compound	symmetry	system	method	remark	result
AlGaAsSb(11-20) surface	#156	8.4 Å thick layer	LDA	-	electron affinity χ 4.22 eV
ScSb3STe5	-	sheet	PBEsol	-	a-axis length 4.061 Å; cell length b 7.371 Å; average nearest-neighbour interatomic distance 2.816 Å; vertical height h between the lowest and highest atoms 7.355 Å; avg. distance from S to its 3 NNs 2.651 Å
MoW2S4Se2	#8	-	HSE06@PBE	-	calculated band gap 1.28 eV
ordered AlP0.8As0.2	#160	neutral P vacancy (V_P) (site 1 of 4), 30-atom supercell, referenced to the pure elements	LDA	doubtful: it includes the strain energy of another functional's geometry	energy of formation 4.44 eV